First-principles data

With PBEsol+U, we obtain for BaGd2O4 in Fd-3m, No. 227 a max. atomic spin moment m_s of 6.847 μB. With PBEsol, we obtain for La3NiIn3Ge2 in P-62m, No. 189 an atomic volume of 23.5 Å³/atom. Calculations on the (110) Nb5W4Mo surface in P4/mmm, No. 123 (6.8 Å slab) with PBEsol (remark: doubtful) yield a D(E) averaged from about 0.2 eV below to about 0.2 eV above E_F of 1.018 states/eV per atom. With SevenNet-0 (machine-learned potential), we obtain for LaSbP2 in Cm, No. 8 a ΔH_f of -0.77 eV atom⁻¹. Calculations on EuCu2Si2 in I4/mmm with PBEsol yield a D(E) averaged from about 0.2 eV below to about 0.2 eV above E_F of 1.336 states/eV per atom, a spin polarisation of the electronic states near the Fermi level of 76.27 % and a max. atomic spin moment m_s of 6.393 μB. Calculations on LaCu2InGe in P4/nmm, No. 129 with PBEsol (remark: without LO-TO splitting) yield a highest Γ-point phonon frequency of 238 cm-1. Calculations on Mg2CoWO6 in R3, No. 146 with HSE06 yield a length of lattice vector a of 5.134 angstrom and a length of lattice vector c of 13.90 angstrom. With WC, we obtain for MgYCu2 in Fm-3m, No. 225 (remark: doubtful: the k-mesh, or the interpolation on it, may be too coarse) a D(E) averaged from about 0.4 eV below to about 0.4 eV above E_F of 0.690 states/eV per atom. Calculations on oxygen-site carbon (site 1 of 2) in orthorhombic perovskite lanthanum gallate (1/24 substitution) with PBEsol (remark: doubtful: two programs disagree under PBEsol) yield a max. atomic spin moment m_s of 1.005 μB. Calculations on zinc-site aluminum in La2PdZn in P2_1/m, No. 11 (1/8 substitution) with HSE06 yield a D(E) averaged from about 0.4 eV below to about 0.4 eV above E_F of 0.726 states/eV per atom. With PBEsol, we obtain for the (101) CaLa4Y surface in P4/mmm, No. 123 (10.7 Å slab) an E_vac − E_F of 2.96 eV. Calculations on the (100) BaZnIn3 surface in I4mm, No. 107 (4.7 Å slab) with HSE06 yield a computed electronic band gap of 0.00 eV. Calculations on the (100) Zr2PtGa2 surface in P4/mbm, No. 127 (13.0 Å slab) with r2SCAN yield a mean nearest-neighbour (NN) spacing of 2.633 angstrom, a geometric slab thickness excluding atomic radii of 12.09 angstrom and a minimum interatomic distance of 2.502 angstrom. With PET-OMAD-S (machine-learned potential), we obtain for a neutral vacant molybdenum site in Ti4MoRu3 in P4/mmm, No. 123 (supercell size: 32 atoms, reference: pure elements) a defect formation energy of 1.76 eV. With MACE-MPA-0 (machine-learned potential), we obtain for LaLu3O6 in Cm, No. 8 a bulk modulus B of 128 GPa. With WC, we obtain for GaAl6N7 in Imm2, No. 44 (remark: doubtful: it includes the strain energy of another functional's geometry) a ΔH_f of -1.51 eV atom⁻¹. Calculations on ruthenium-site gold in Ti3MoRu2 in P4/mmm, No. 123 (1/8 substitution) with HSE06 yield a D(E) averaged from about 0.4 eV below to about 0.4 eV above E_F of 0.510 states/eV per atom. Calculations on MgVO3 in Cmcm, No. 63 with HSE12 (remark: doubtful) yield a computed largest energy gap near the Fermi level of 4.910 eV. With LDA, we obtain for a (110) thin film of Ti4RhAg (thickness ≈ 8 Å) (remark: doubtful: the cells may be in different spin or electronic states, so their differences needn't come from the stated change) an E_vac − E_F of 4.27 eV. With LDA, we obtain for tellurium-site sulfur (site 1 of 3) in Sn4Te5 in P-3m1, No. 164 (20% S substitution) a D(E) averaged from about 0.4 eV below to about 0.4 eV above E_F of 0.433 states/eV per atom. Calculations on the (110) Rh3CoGa4 surface in P4/mmm, No. 123 (6.3 Å slab) with r2SCAN yield a D(E) averaged from about 0.2 eV below to about 0.2 eV above E_F of 0.420 states/eV per atom, a spin polarisation of the electronic states near the Fermi level of -10.26 % and a max. atomic spin moment m_s of 1.260 μB. With HSE06, we obtain for NaAg2PS4 in I-42m, No. 121 a harmonic average of the effective mass of holes over crystal directions of 0.725 m_0. With PET-OMAD-S (machine-learned potential), we obtain for β-rubidium silanide a Hill shear modulus of 7.32 GPa, a VRH-averaged elastic modulus E of 18.06 GPa, a Poisson's ratio (Voigt–Reuss–Hill average) of 0.234, a speed of sound (longitudinal, polycrystalline) of 3.039 km/s, a v_t (polycrystal) of 1.791 km/s and a Θ_D (elastic) of 229.9 K. With mBJ, we obtain for Bi substituting for Se (site 2 of 3) in Pb2Sn2SSe3 in P4mm (1 in 12) (remark: doubtful) a total magnetization of the cell of 0.338 μB and a max. atomic spin moment m_s of 0.092 μB.